Task: estimate the r²SCAN+U result for v_V[0] in orthorhombic Mg3VO4 (space group Cmmm) (vanadium-rich environment).
Answer: formation energy E_f 1.21 eV

Task: estimate the r²SCAN result for V_Co[0] in cubic Ta2CoRu (space group Fm-3m) (cobalt-rich environment).
Answer: formation energy E_f 0.24 eV

Q: What does r²SCAN give for V_N[0] in rhombohedral Zr15WO9N16 (space group R3) (nitrogen-rich environment)?
A: The formation energy E_f is 1.52 eV.

Task: estimate the HSE06 result for a neutral O vacancy in RbTaTeO6 (space group P2/c) (O-rich).
Answer: formation energy E_f 2.17 eV

Task: estimate the r²SCAN result for a neutral O vacancy in Ba8MgSc3Nb4O24 (space group Pm-3m) (O-rich).
Answer: formation energy E_f -0.06 eV

Task: estimate the HSE06 result for V_O[0] in rhombohedral Ag2Ta4O11 (space group R-3c) (oxygen-rich environment).
Answer: formation energy E_f 4.48 eV

Task: estimate the PBEsol result for V_N[0] in hexagonal Li2HfN2 (space group P63/mmc) (nitrogen-rich environment).
Answer: formation energy E_f 2.72 eV

Q: What does r²SCAN give for a neutral N vacancy in Ti3SiN2 (space group P63/mmc) (N-rich)?
A: The formation energy E_f is 3.44 eV.

Q: What does r²SCAN give for V_O[0] in orthorhombic AcInO3 (space group Pnma) (oxygen-rich environment)?
A: The formation energy E_f is 5.02 eV.

Task: estimate the r²SCAN+rVV10 result for V_Cd[0] in orthorhombic LiCu2Cd2In3Se8 (space group Pmm2) (cadmium-rich environment).
Answer: formation energy E_f 2.85 eV

Task: estimate the r²SCAN result for V_N[0] in trigonal Ti3B8O6N8 (space group P-3) (nitrogen-rich environment).
Answer: formation energy E_f 6.76 eV

Task: estimate the r²SCAN result for a neutral O vacancy in Sc4Zr3O12 (space group P-1) (O-rich).
Answer: formation energy E_f 6.55 eV

Q: What does r²SCAN+rVV10 give for V_Se[0] in cubic Y5Al3Se12 (space group Ia-3d) (selenium-rich environment)?
A: The formation energy E_f is 3.19 eV.

Task: estimate the r²SCAN result for V_B[0] in perovskite-type YRh3B (boron-rich environment).
Answer: formation energy E_f 1.79 eV

Task: estimate the LDA result for V_Pd[0] in hexagonal TiPd3 (space group P63/mmc) (palladium-rich environment).
Answer: formation energy E_f 2.29 eV

Task: estimate the r²SCAN result for V_N[0] in triclinic ZnIn6Al2GeN10 (space group P1) (nitrogen-rich environment).
Answer: formation energy E_f 0.44 eV

Task: estimate the r²SCAN+rVV10 result for V_Hg[0] in rhombohedral CuHg3Br7 (space group R-3) (mercury-rich environment).
Answer: formation energy E_f 1.40 eV

Q: What does r²SCAN+rVV10 give for V_S[0] in rhombohedral Bi2S3 (space group R-3m) (sulfur-rich environment)?
A: The formation energy E_f is 1.76 eV.

Q: What does r²SCAN give for V_O[0] in tetragonal Ba2CaMoO6 (space group I4/m) (oxygen-rich environment)?
A: The formation energy E_f is 4.39 eV.

Q: What does r²SCAN give for V_Fe[0] in orthorhombic WFeAl2Si2 (space group F222) (iron-rich environment)?
A: The formation energy E_f is 2.83 eV.

Task: estimate the r²SCAN+rVV10 result for V_Bi[0] in trigonal Bi4MgS7 (space group P-3m1) (bismuth-rich environment).
Answer: formation energy E_f 3.05 eV

Q: What does r²SCAN give for V_O[0] in double perovskite NaLa2OsO6 (oxygen-rich environment)?
A: The formation energy E_f is 4.89 eV.

Q: What does r²SCAN+U give for a neutral O vacancy in Sr9Fe5WO21 (space group Cm) (O-rich)?
A: The formation energy E_f is 0.94 eV.

Q: What does r²SCAN+U give for V_O[0] in triclinic CaCdMn11Al7Si11O44(AsO4) (space group P1) (oxygen-rich environment)?
A: The formation energy E_f is 2.21 eV.